Simulation summary

| Compound | Symmetry | Functional | Result |
|---|---|---|---|
| cubic V6PtSn | #200 | r2SCAN meta-GGA | unscreened free-electron (Drude) plasma energy 1.73 eV; lowest bulk plasmon energy 17.46 eV; plasmonic quality factor −ε1/ε2 at 633 nm 0.08; opaque-surface solar absorptance α_sol 37 %; T_vis of a 10 nm film 15 %; interband ε2 averaged over 800–2500 nm 52 |
| orthorhombic NbFeNiRu | #47 | r2SCAN meta-GGA | unscreened free-electron (Drude) plasma energy 4.92 eV; smallest principal Drude plasma energy ħω_p 4.66 eV; lowest bulk plasmon energy 14.83 eV; opaque-surface solar absorptance α_sol 37 %; T_vis of a 10 nm film 9 %; width of the hyperbolic region 0.00 eV |